Computed values

- TiV2Mo (space group Fm-3m), (110) surface, 8.6 Å film: HSE (remark: doubtful: it includes the strain energy of another functional's geometry) surface energy 2.41 J/m2
- Zr2Co2Sn (space group P4/mbm), (100) surface, 3.5 Å film: GGA-PBEsol density of states within about 0.2 eV of the Fermi level 1.028 states/eV per atom
- BNi6Y2, (111) slab, ~9 Å thick, indexed on the ordered crystal's axes: HSE12 calculated band gap 0.00 eV
- GeLi2O4Zn (space group Pmn2_1), neutral germanium vacancy defect, 32-site supercell: GGA-PBEsol net spin moment of the cell 4 μB, largest spin moment on one atom 0.708 μB
- Ag2ZnSiTe4 (space group I-42m), neutral Te vacancy, 32-atom cell, from the pure elements: GGA-PBEsol formation energy 1.92 eV
- Pt8Ti, (100) slab, around 8 Å in thickness: GGA-PBEsol density of states within about 0.2 eV of the Fermi level 1.225 states/eV per atom
- IrMo (space group P4/mmm): r2SCAN+SOC density of states within about 0.2 eV of the Fermi level 0.489 states/eV per atom, mean Fermi velocity 7.405 10⁵ m/s
- AgPRuSr (100) (space group P4/nmm), t_film = 7.9 Å: DFT-LDA (remark: doubtful: it includes the strain energy of another functional's geometry) surface energy 1.31 J/m2
- AuHfIn (space group I4/mmm): HSE12 density of states within about 0.2 eV of the Fermi level 0.194 states/eV per atom
- Ca2GaRh4Sn3 (space group C222): r2SCAN+rVV10 density of states within about 0.4 eV of the Fermi level 0.466 states/eV per atom
- Cr2Mo (space group Fd-3m), tungsten dopant on a chromium site, 1/16 substitution: vdW-DF-C09 density of states within about 0.4 eV of the Fermi level 1.285 states/eV per atom
- FrKI2 (space group R-3m), (10-10) surface, 9.0 Å film: HISS+SOC calculated band gap 3.50 eV
- Cd3ZnSe2Te2 (space group Pm), Al substituting for Cd (site 2 of 3), 1 in 12: r²SCAN lattice constant a 7.245 Å, lattice constant b 4.413 Å, lattice constant c 7.575 Å, mean distance from the doped site to its 4 nearest neighbours 2.525 Å, change in volume per atom -0.026 %
- Au2Cu2Sn (space group I4mm), neutral Cu vacancy (9-fold site), 25-atom cell, from the pure elements: r²SCAN formation energy -0.14 eV
- Ca2N2Rh (space group I4/mmm): HSE calculated band gap 0.00 eV
- Au3Pt (space group R-3m): HSE density of states within about 0.2 eV of the Fermi level 0.293 states/eV per atom, mean Fermi velocity 11.32 10⁵ m/s
- In2Ga4As5Sb (space group Pm), neutral As vacancy (site 4 of 5), 48-atom cell, from the pure elements: PET-OMAD-S (machine-learned potential) formation energy 2.26 eV
- Co2Cu6Ni2PdPt5 (space group P1): EAM (force field) bulk modulus 155 GPa
- BiRh2Te3 (space group P-3), selenium dopant on a tellurium site, 1/18 substitution: r²SCAN mean distance from the doped site to its 3 nearest neighbours 2.510 Å
- Cd4S6SeZn3 (space group R3m), neutral cadmium vacancy defect (site 1 of 4), 42-site supercell: DFT-LDA (remark: doubtful) net spin moment of the cell 0.384 μB, largest spin moment on one atom 0.096 μB
- F6ReSr (110) (space group Fm-3m), t_film = 9.2 Å: DFT-LDA magnetic moment 0.36 μB/atom
- Hg2SeTe (space group P-4m2), (100) surface, 20.2 Å film: DFT-LDA work function 5.11 eV
- Co4Si4Zr3 (space group Immm): MACE-MPA-0 (machine-learned potential) bulk modulus 191 GPa
- MnPd3 (space group P6_3/mmc), neutral manganese vacancy defect, Mn-rich limit, 24-atom supercell: r²SCAN formation energy 2.72 eV
- KMnO4 (001) (space group Pnma), t_film = 3.7 Å: LDA+U electron affinity 5.08 eV
- Co11Cu3FeNi3 (space group P31m), pair arrangement: intermediate: EAM (force field) interaction energy of the pair (negative for attraction) -0.009 eV
- AlTi8 (space group I4/mmm), tantalum dopant on a titanium site (next to 2 Al and 10 Ti), 1/24 substitution: HSE substitution energy 0.07 eV
- Al3NbTi2 (space group P-3m1), tantalum dopant on a niobium site, 1/6 substitution: GGA-PBEsol substitution energy 0.15 eV
- NiSe4Y5 (space group I4/m): r²SCAN lattice constant a 9.078 Å, lattice constant c 5.793 Å
- Hg2Mo2O7 (space group P2/c), tungsten dopant on a molybdenum site, 1/8 substitution: r²SCAN calculated widest gap near the Fermi level 2.477 eV, calculated gap between filled and empty levels 2.477 eV
- yuanjiangite (AuSn), platinum dopant on a gold site, 1/16 substitution: r²SCAN density of states within about 0.4 eV of the Fermi level 0.324 states/eV per atom
- In4S2SeTe3 (space group Imm2): HSE calculated band gap 0.00 eV